DFT results

Task: estimate the DFT (LDA) result for a sheet of ZrSe2.
Answer: average nearest-neighbour interatomic distance 2.651 Å, vertical height h between the lowest and highest atoms 3.134 Å, lattice parameter along the a axis 3.705 Å and ⟨d⟩ from the Se site to its 3 NNs 2.651 Å

Q: What does rev-vdW-DF2 give for trigonal Ge₂InGaTe₅ (P3m1, No. 156) ((0001) biaxial strain, ε_∥ = +2.25%, ε_⊥ = 0)?
A: The average nearest-neighbour interatomic distance is 2.919 Å, the d_min(Ga–first shell) is 2.796 Å and the maximum first-shell Ga–neighbour separation r_max is 2.796 Å.

Task: estimate the DFT (PBEsol) result for NiAgCu2 (P21/m) (-3% biaxial strain in the (010) plane, other dimensions held).
Answer: average nearest-neighbour interatomic distance 2.450 Å, d_min(Ag–first shell) 2.565 Å and maximum first-shell Ag–neighbour separation r_max 2.639 Å

Task: estimate the rev-vdW-DF2 result for rhombohedral SnCd₄SeTe₄ (R3m, No. 160) (lattice parameters set to SnGe₄SeTe₄ values).
Answer: average nearest-neighbour interatomic distance 2.994 Å and ⟨d⟩ from the Cd site to its 6 NNs 3.016 Å

Task: estimate the DFT (PBEsol) result for trigonal Al₂AsSb (P3m1, No. 156) (lattice parameters set to Ga₂AsSb values).
Answer: average nearest-neighbour interatomic distance 2.507 Å and ⟨d⟩ from the Al site to its 4 NNs 2.555 Å

Task: estimate the DFT (PBEsol) result for rhombohedral CsKH₂ (R-3m, No. 166) (lattice parameters set to CsRbH₂ values).
Answer: average nearest-neighbour interatomic distance 2.999 Å and ⟨d⟩ from the K site to its 6 NNs 2.950 Å

Task: estimate the DFT (PBEsol) result for monoclinic ZnHg₃S₄ (Cm, No. 8) (lattice parameters set to ZnCd₃S₄ values).
Answer: average nearest-neighbour interatomic distance 2.413 Å and ⟨d⟩ from the Hg site to its 4 NNs 2.519 Å

Task: estimate the DFT (PBE) result for hexagonal Cr₃Fe₃Sn₂ (P-6m2, No. 187) (uniaxially strained by +2% along [0001], zero transverse strain).
Answer: average nearest-neighbour interatomic distance 2.467 Å, d_min(Sn–first shell) 2.755 Å and maximum first-shell Sn–neighbour separation r_max 2.891 Å

Task: estimate the DFT (PBEsol) result for a sheet of MoSSe.
Answer: average nearest-neighbour interatomic distance 2.435 Å, vertical height h between the lowest and highest atoms 3.224 Å, lattice parameter along the a axis 3.202 Å and ⟨d⟩ from the Mo site to its 6 NNs 2.454 Å

Q: What does DFT (PBE) give for monoclinic Sc₃In₂AlN₆ (C2/m, No. 12) ((001) biaxial strain, ε_∥ = +3%, ε_⊥ = 0)?
A: The average nearest-neighbour interatomic distance is 2.217 Å, the d_min(In–first shell) is 2.322 Å and the maximum first-shell In–neighbour separation r_max is 2.410 Å.

Q: What does DFT (PBE) give for tetragonal Ca₄Sb₂O (I4/mmm, No. 139) (lattice parameters set to Ca₄As₂O values)?
A: The average nearest-neighbour interatomic distance is 2.567 Å and the ⟨d⟩ from the Sb site to its 9 NNs is 3.184 Å.

Q: What does DFT (PBE) give for an ultrathin sheet of nickelous oxide?
A: The average nearest-neighbour interatomic distance is 1.915 Å, the vertical height h between the lowest and highest atoms is 0.000 Å, the lattice parameter along the a axis is 2.708 Å and the ⟨d⟩ from the Ni site to its 4 NNs is 1.915 Å.